DFT results

- amorphous SiOCN network in which 11% of the atoms are hydrogen (simulation cell Si$_{40}$O$_{40}$N$_{18}$C$_{10}$H$_{14}$), reaction Si-C + HBr → Si-Br + H-C of one molecule with one Si-C bond, 1.98 Å bond (chosen for low TS and low product), Si attacked with 2 O, 1 N and 1 C neighbours, leaving C with 2 H and 2 Si neighbours at 97°, 109° and 140° to the bond: r2SCAN+rVV10 (remark: barely checked against measurements; the glass is a bond-switching model; probably about 0.2 eV too low, to judge by coupled cluster on molecules) TS energy (relative to the isolated molecule and bare glass) 0.48 eV, E$_a$ (from the molecule's lowest state next to the bond) 1.08 eV